Simulation summary

Sr3S2Te (P-3m1) | PBEsol+D3(BJ) | K0 51 GPa
Mg2CdHgTe4 (I-4) | PBEsol | K0 39 GPa
WVGeSi₃ (#38) | PBEsol | K0 199 GPa
Ga₅As₄Sb (#44) | PET-OMAD-S (machine-learned potential) | K0 60 GPa
Mg₆Te₅S (#157) | PBEsol | K0 39 GPa
LaPdZn₂Al (#44) | HSEsol | K0 87 GPa
MgSnS₃ (#148) | rVV10 | K0 66 GPa
NiRhCu₈ (#10) | PBEsol | K0 186 GPa
KHBr₂ (#140) | PBEsol | K0 14 GPa
Mg₂AuSn (#123) | PBEsol | K0 62 GPa
ZrScAg₈ (#83) | PBEsol | K0 121 GPa
TiSnPtTe₆ (#156) | rVV10 | K0 39 GPa
Ga₆N₂Sb₃As (#1) | PET-OMAD-S (machine-learned potential) | K0 71 GPa
ZnLa₂ (#123) | HSE06 | K0 34 GPa
Cs₃AsO₄ (cesium arsenate) (#173) | HSE06 | K0 7 GPa
Al8Sb5As3 (R3) | PET-OMAD-S+D3(BJ) (machine-learned potential) | K0 58 GPa